Calculated properties

H_i in a supercell of amorphous HfO$_2$ between TiN(001) electrode slabs, 6.5 Å from the electrode surface plane at interface 1, inside amorphous HfO$_2$, 8.6×10¹³ cm⁻² / HSE (remark: one site in one model) / charge state at the electrode Fermi level -1 e / Bader electron transfer from the defect to the electrode -0.45 / shortest bond length of the H atom, to Hf 1.930 Å / Q$_{Bader}$(H) -0.59 e
β-Ga$_2$O$_3$ (010), clean surface, ligand transfer O* + COF2 → O-COF* + F*, which hands F to a top Ga atom (originally bonded to 3 O), 1.37 nm² supercell / r2SCAN+rVV10 (remark: the surface is metastable, as it has a lower form) / change in zero-point energy on adsorption, before reaction 0.04 eV / ΔZPE of reaction (separated reactants → product) 0.05 eV
pristine Ir(111), band of the antisymmetric Si-C stretch of CH3 bonded to Si (mixed with the rock of CH3 bonded to Si; 2 modes per cell) at the reacting site before the step Cl* + SiMe3* → SiMe3Cl (earlier: SiMe3Cl dissociates at its bond to Cl), 1.0 nm² surface cell / GGA-PBEsol / ⟨d⟩ of the stretching bonds 1.883 Å
isolated slab with 8 metal-atom layers built from bulk ferroelectric Pca21 HfO$_2$ in the (011) orientation, 1 O²⁻ relocated to the positive face from the negative face for every 74 Å², 1 by 2 surface cell, polar direction parallel to c / r2SCAN on r2SCAN+rVV10 geometries (remark: not checked against measurements; the bare film is only metastable) / per-pair energy of adding charges to the surfaces of the bare film (negative means energetically favourable) -1.455 eV
layered hexagonal (held flat) ZnS with Mg on 25% of the cation sites, stress-free, one quasi-random Zn36Mg12S48 cell / LDA (remark: not checked against measurements) / ΔE relative to wurtzite 275.7 meV per formula unit
[Ru(C$_3$H$_4$N$_2$)$_2$(OH)(H$_2$O)$_3$]²⁺ in aqueous solution, octahedral, doublet, ligand bound by 2 ring N, protonated at ring N ×2; ligand, in any protonation state: pyrazole / ωB97M-V/SMD//B3LYP-D4 with 12 explicit outer waters / net intrinsic atomic orbital charge of the outer-sphere water molecules 0.37 e
ordered Hf$_{0.5}$Zr$_{0.5}$O$_2$ in #7, strontium-fluorine pair (SrHf–FO), polar orthorhombic phase, Hf and Zr in alternate (001) planes, charge 0, spin 1/2, on the O site with 2 Hf and 1 Zr at a mean 2.11 Å, about C1 symmetry, nucleus: O with 2 Hf at 2.12 to 2.19 Å, 1 O at 2.26 Å and 1 Zr at 2.26 Å, with the most spin / PBEsol on HSE06 geometries (remark: this charge is never the stable one; the defect's images may have set the spin's place) / isotropic part of the ¹⁷O hyperfine tensor -35.7 MHz / A$_{dip}$(¹⁷O) (A∥ = A$_{iso}$ + 2A_dip) -68.4 MHz / ¹⁷O quadrupole coupling constant -5.98 MHz / Voronoi spin population of the atom 0.441 electrons
hexagonal La$_2$O$_3$ in #164, substitutional cobalt impurity at the lanthanum site (CoLa), net spin moment: 2 μB for charge -2, 1 μB for charge -3 / r²SCAN (remark: it has rearranged away from the named sites) / configuration-coordinate difference ΔQ between the q = -2 and q = -3 equilibrium geometries 3.10 amu^½ Å / maximum atomic displacement between charge states -2 and -3 0.27 Å
N substituting for O near the a-Al$_2$O$_3$/a-InGaZnO$_4$ interface, distance to interface 2 = 0.6 Å, in a-InGaZnO$_4$, nearest neighbors 1 × Al, 1 × Ga, 1 × In / HSE (remark: one site in one model; this method missed its lab check) / isotropic 14N hyperfine parameter at the most spin-polarized atom in charge state 0 28.1 MHz
4H-SiC, hydrogen-silicon pair (H$_{i}$–Si$_{C}$), quasi-cubic (k) C site, total magnetic moment 0 μB for q = +1 and 1 μB for q = 0, metastable configuration for q = 0 / HSE (remark: one charge is never the lowest (negative U)) / (+/0) charge transition level above the VBM 2.24 eV / (+/0) charge transition level below the CBM 0.90 eV
amorphous InZnO_x (In/Zn = 1/2), O atom (neighbours Zn at 1.96 Å (which has 5 O), Zn at 1.97 Å (4 O), In at 2.13 Å (6 O), In at 2.25 Å (6 O)), sample 5, generated by quenching, no defect introduced / HSE06 ΔSCF on r2SCAN geometries (remark: not checked against measurements; a learned potential made the glass) / O 1s chemical shift in binding energy, referenced to the average of all O sites in the defect-free film -0.48 eV
clean (10-10) facet of AlN, ordered monolayer of the carboxylic acid C7HF5O2 (R-COOH → RCOO* + H*, R = pentafluorophenyl, H* on a surface anion), Γ = 4.32 molecules nm⁻², 2/cell / rev-vdW-DF2 (remark: not checked against measurements) / reaction energy per molecule relative to the uncoated surface and gas-phase molecules (negative = favorable) -4.39 eV / SAM formation energy per area vs the unfunctionalized surface and gas-phase precursor (favorable when negative) -19.0 eV/nm²
gaseous AsHBr, name: bromohydridoarsenic / G0W0@ωB97X-D3(BJ)//ωB97X-D3(BJ) (remark: not checked against measurements) / binding energy of occupied level 7, counted from the highest, with levels of like energy grouped 13.4 eV / binding energy of occupied level 8, counted from the highest, with levels of like energy grouped 19.1 eV / binding energy of occupied level 9, counted from the highest, with levels of like energy grouped 20.0 eV / binding energy of occupied level 10, counted from the highest, with levels of like energy grouped 24.6 eV
oxygen vacancy (V_O) close to the interface of ZnO(11-20) with amorphous Al$_2$O$_3$, depth 3.8 Å in ZnO from interface 1, 4 Zn nearest neighbours / HISS (remark: one site in one model; a metastable level in HSE06; the same calculation in HSE06 missed its lab check) / +2/+1 trap level above the ZnO valence band edge 2.62 eV / +1/0 trap level above the ZnO valence band edge 1.99 eV
the gas-phase abstraction Rh(EtCp)(CO)2 + NH2 → Rh(cyclo[C(CHCH3)CHCHCHCH])(CO)2 + NH3 / transition-state theory with Eckart tunneling on ωB97M-V//ωB97X-D3(BJ) (remark: not checked against measurements) / log10 k at 100 °C (high-pressure limit, k in cm³ molecule⁻¹ s⁻¹) -15.8 / log10 k at 200 °C (high-pressure limit, k in cm³ molecule⁻¹ s⁻¹) -15.3 / log10 k at 300 °C (high-pressure limit, k in cm³ molecule⁻¹ s⁻¹) -14.9 / log10 k at 400 °C (high-pressure limit, k in cm³ molecule⁻¹ s⁻¹) -14.5
splitting of CH$_2$CHCH* into C$_2$H$_2$* and CH$_2$* on the NiAl(100) surface with aluminum as the outermost layer / harmonic transition-state theory on optB88-vdW//rev-vdW-DF2 (remark: the same calculation in rev-vdW-DF2 missed its lab check on barriers) / log₁₀ of the forward rate constant k$_f$ (s⁻¹) at 200 °C 0.7 / log₁₀ of the forward rate constant k$_f$ (s⁻¹) at 300 °C 3.0 / log₁₀ of the forward rate constant k$_f$ (s⁻¹) at 400 °C 4.5 / log10 of the reverse reaction rate per site in s⁻¹ at unit coverages and 300 °C -1.9
zincblende GaAs in #216, substitutional mercury impurity at the gallium site (HgGa), lowest-energy structure taken separately for each charge / DD-r2SCAN / relaxation volume ΔV$_{rel}$ of the -1 charge state, Fermi energy at the valence band edge 9.6 Å³ / V$_{rel}$ (q = -1, E$_F$ = CBM) -8.6 Å³ / slope of defect formation energy vs. (001) biaxial tensile strain, charge state -1, Fermi level at VBM -52 meV/% / strain derivative of the defect formation energy under uniaxial tension along [110], charge state -1, Fermi level at the VBM -25 meV/%
amorphous In-Zn oxide (In:Zn = 1:5), Zn atom (neighbours O at 1.94, 1.97 and 1.97 Å; H at 1.69 Å; nearest metal Zn at 2.90 Å; 1.69 Å from the defect) at two interstitial H from a split H2 (charge 0; as one H on metal and a hydroxyl; the metals nearest to either H are Zn at 1.7 Å, Zn at 1.7 Å, Zn at 2.3 Å, Zn at 2.4 Å and Zn at 2.6 Å) / r²SCAN (remark: such values missed their lab check; a learned potential made the glass) / ⁶⁷Zn C_Q -11.5 MHz / EFG asymmetry parameter η 0.63
ZrSiO$_4$ in #141, substitutional cerium impurity at the silicon site (CeSi) / r²SCAN / nearest-neighbour distance d$_{NN}$ of Ce (neighbour: O), charge -1 2.09 Å / Ce dopant offset from the lattice site at q = -1 0.80 Å
gas-phase addition MoO$_2$(C5H7O2)2 + NH$_3$ → Mo(NH$_2$O)(C5H7O2)2(OH), acac: acetylacetonate / ωB97X-D3(BJ) / Hirshfeld (stockholder) charge of molybdenum in the product 0.70 e / Hirshfeld (stockholder) charge of nitrogen in the product -0.10 e
clean AlAs(110), reaction Ga(C2H5)3(g) → Ga(C2H5)2* + C2H5* (dissociative adsorption; Ga(C2H5)2 goes to the As atom and C2H5 to the Al atom) at two bonded surface atoms (bare Al and bare As), 1.36 nm² cell / r2SCAN+rVV10 (remark: not checked against measurements) / adsorption energy of the reactant before it reacts (negative values mean binding) -1.57 eV / E$_{rxn}$ (product vs. separated reactants) -1.90 eV
amorphous InZnO_x (In/Zn = 5/1), In atom (bonded to 6 O; 3.13 Å from the defect) at interstitial H (charge -1; as H on metal; nearest metals In at 1.8 Å, In at 2.3 Å, In at 2.5 Å, In at 3.1 Å and In at 3.1 Å) / r²SCAN (remark: such values missed their lab check, which had only other elements; a learned potential made the glass; usually not the lowest form at this charge; includes a lasting rearrangement of the glass) / C_Q(¹¹⁵In) -213 MHz / EFG asymmetry parameter η 0.31
pre-reaction complex of the gas-phase protolysis Sn(NH$_2$)Cl$_3$ + NH$_3$ → Sn(NH$_2$)$_2$Cl$_2$ + HCl, 2S+1 = 1 / PW6B95-D3(BJ)//ωB97X-D3(BJ) (remark: not checked against measurements) / enthalpy change from the free reactants at 298 K -51.7 kJ/mol
isolated Au adatom on monolayer WSe$_2$ under 1.5% biaxial tensile strain / HSE06+D3(BJ)//r2SCAN+rVV10 (remark: the same calculation in r2SCAN+rVV10 missed its lab check on metal adatoms) / ΔE$_{ads}$ from the free atom (negative = exothermic) -0.937 eV